DFT results

compound  system  functional  remark  result
tin at the coincidence-lattice interface of copper (111) with the nitrogen-terminated (111) face of TiN  areal solute density 1/0.66 nm⁻², commensurate 4:3 surface cells, θ = 30°, ε(TiN) = -2.4%, -2.4%  PBEsol  the same calculation in r2SCAN missed its lab check; an idealized interface, with no sites tried inside the TiN  ΔW_sep per solute atom (Rice-Wang), solute on the Cu fracture surface, negative for embrittlement -1.45 eV
Mo-doped Ru(0001)/bcc Ta(110) coincidence interface  areal solute density 1/0.76 nm⁻², commensurate 6:5 surface cells, θ = 19.5°, ε(Ta) = 0.2%, -1.8%  PBEsol  the same calculation in r2SCAN missed its lab check; an idealized interface, with no sites tried inside the Ta; the conductor would break within itself first  ΔW_sep per solute atom (Rice-Wang), solute on the Ta fracture surface, negative for embrittlement 1.73 eV